## O3 on CH2CHCH2-precovered Rh(111) (2.0 CH2CHCH2/nm²), lateral cell area: 1.01 nm²
rev-vdW-DF2 results
remark: a stray imaginary mode, so a lower structure may lie near; an adsorbed state may be short-lived; it may split as it lands
net Bader charge on the adsorbate: -0.94 e
work function change on adsorption: 0.34 eV
highest harmonic wavenumber of the adsorbate: 630 cm-1

## Ta(NtBu)(NEt2)3 adsorbed on TiN(111), with a full layer of NH in the places of the next N, associative (non-dissociative) adsorption at 0.68 nm⁻²
r²SCAN+rVV10 results
remark: an idealized termination
net Bader charge on the adsorbate: -0.01 e
work function change on adsorption: -0.08 eV

## Ru(EtCp)2 adsorbed on Ru(0001) precovered with 5.0 H per nm², 1.59 nm² cell
rev-vdW-DF2 results
remark: the search may have missed a lower arrangement of the layer
net Bader charge on the adsorbate: 0.05 e
work function change on adsorption: -1.31 eV
highest harmonic wavenumber of the adsorbate: 3148 cm-1

## Al(CH3CH(CH3)O)(C2H5)* on Al-terminated Al3Ti(110)
rev-vdW-DF2 results
net Bader charge on the adsorbate: -0.48 e
work function change on adsorption (one adsorbate per 1.4 nm²): -0.45 eV
highest harmonic wavenumber of the adsorbate: 3021 cm-1

## AlMeCl2 adsorbed on amorphous HfO2 with 6.7 OH per nm², associative (non-dissociative) adsorption at 0.84 nm⁻²
r²SCAN+rVV10 results
remark: partly dissociated, with a bond stretched by over 18%; one small patch, and a learned potential made the glass
net Bader charge on the adsorbate: 0.12 e
vacuum level shift on adsorption: 0.90 eV

## CF4 on the 0.25 ML fcc-O (2×2) precovered Ir(111) surface, associative (non-dissociative) adsorption at 0.98 nm⁻²
r²SCAN+rVV10 results
net Bader charge on the adsorbate: -0.02 e
work function change on adsorption: -0.14 eV

## CH4 adsorbed on hydroxylated bixbyite In2O3(111), with 3.4 bridging OH per nm², coverage 0.56 per nm², intact
r²SCAN+rVV10 results
net Bader charge on the adsorbate: -0.01 e
vacuum level shift on adsorption: -0.04 eV

## adsorbed SiF2I on the Si-terminated (011) facet of PtSi (axes chosen so that b < a < c)
rev-vdW-DF2 results
net Bader charge on the adsorbate: -0.17 e
work function change on adsorption (one adsorbate per 1.58 nm²): 0.11 eV
highest harmonic wavenumber of the adsorbate: 885 cm-1

## CCCCO on Mo(110)
rev-vdW-DF2 results
net Bader charge on the adsorbate: -2.30 e
work function change on adsorption (one adsorbate per 1.12 nm²): 0.27 eV
highest harmonic wavenumber of the adsorbate: 1453 cm-1

## Hf(NEtMe)4 adsorbed on bare W(110), associative (non-dissociative) adsorption at 0.67 nm⁻²
r²SCAN+rVV10 results
net Bader charge on the adsorbate: -0.35 e
work function change on adsorption: -1.72 eV

## NH2 on an initially clean (110) surface of InP, associative (non-dissociative) adsorption at 0.68 nm⁻²
r²SCAN+rVV10 results
net Bader charge on the adsorbate: -0.67 e
vacuum level shift on adsorption: -0.30 eV
magnitude of the adsorbate's Hirshfeld spin moment: 0.01 μB

## MoI on Mo/N-terminated β-Mo2N(001)
rev-vdW-DF2 results
net Bader charge on the adsorbate: -0.07 e
work function change on adsorption (one adsorbate per 1.08 nm²): -0.05 eV
highest harmonic wavenumber of the adsorbate: 257 cm-1